formula, symmetry, theory, result, experiment
Sc2Ge2O7, Fd-3m, r2SCAN meta-GGA, theoretical density 5.20 g/cm3; E_compound − E_competing phases -8 meV atom⁻¹; atomisation energy per atom 6.02 eV/atom, -
tetragonal In2Ra3O5I2, I4/mmm, r2SCAN+rVV10, theoretical density 7.59 g/cm3; E_compound − E_competing phases 13 meV atom⁻¹; atomisation energy per atom 4.54 eV/atom, -
TlAlF4, P4/mmm, r2SCAN meta-GGA, theoretical density 6.08 g/cm3; E_compound − E_competing phases 7 meV atom⁻¹; atomisation energy per atom 4.79 eV/atom, density = 6.09 g/cm³ (tetragonal)
rhombohedral CuErH, R-3m, r2SCAN meta-GGA, theoretical density 8.76 g/cm3; E_compound − E_competing phases 162 meV atom⁻¹; density of states at the Fermi level 0.45 per eV per atom, -
Ba3Al2Si2, Immm, r2SCAN+rVV10, theoretical density 3.97 g/cm3; E_compound − E_competing phases -13 meV atom⁻¹; atomisation energy per atom 3.87 eV/atom; density of states at the Fermi level 0.40 per eV per atom, -
trigonal MnCl2, P-3m1, r2SCAN+U, theoretical density 2.87 g/cm3; E_compound − E_competing phases -527 meV atom⁻¹, "MnCl2 (R-3m): density = 3 g/cm³ (298 K, X-ray lattice constants)"
trigonal SrBNCl2, P-3m1, r2SCAN+rVV10, theoretical density 2.89 g/cm3; E_compound − E_competing phases 28 meV atom⁻¹; atomisation energy per atom 5.43 eV/atom, -
trigonal SrAs2O6, P-31m, r2SCAN meta-GGA, theoretical density 4.93 g/cm3; E_compound − E_competing phases -93 meV atom⁻¹; atomisation energy per atom 4.66 eV/atom, -
Li3SrAlS4, I222, r2SCAN+rVV10, theoretical density 2.53 g/cm3; atomisation energy per atom 4.17 eV/atom, -
monoclinic KCl3, C2/m, r2SCAN+rVV10, theoretical density 2.18 g/cm3; atomisation energy per atom 2.45 eV/atom, -
tetragonal Co2EuGeSi, I4mm, r2SCAN meta-GGA, theoretical density 7.76 g/cm3; E_compound − E_competing phases 13 meV atom⁻¹; atomisation energy per atom 4.54 eV/atom; density of states at the Fermi level 0.59 per eV per atom, -
orthorhombic Ni2NdSb2, Pnma, r2SCAN meta-GGA, theoretical density 8.48 g/cm3; E_compound − E_competing phases -2 meV atom⁻¹; density of states at the Fermi level 0.36 per eV per atom, -
monoclinic TlCl3, C2/m, r2SCAN+rVV10, theoretical density 4.66 g/cm3; E_compound − E_competing phases -76 meV atom⁻¹; atomisation energy per atom 2.51 eV/atom, "density = 4.7 g/cm³ (monoclinic), cohesive energy = 2.23 eV per atom (heats of formation)"
rhombohedral ThLa2O5, R-3m, r2SCAN meta-GGA, theoretical density 7.76 g/cm3; E_compound − E_competing phases 4 meV atom⁻¹; atomisation energy per atom 7.37 eV/atom, -
MgSiF6, R-3, r2SCAN meta-GGA, theoretical density 3.08 g/cm3; E_compound − E_competing phases -60 meV atom⁻¹; atomisation energy per atom 5.07 eV/atom, -
cubic Pt4LaRb, F-43m, r2SCAN+rVV10, theoretical density 14.04 g/cm3; E_compound − E_competing phases 40 meV atom⁻¹; atomisation energy per atom 5.62 eV/atom; density of states at the Fermi level 0.66 per eV per atom, -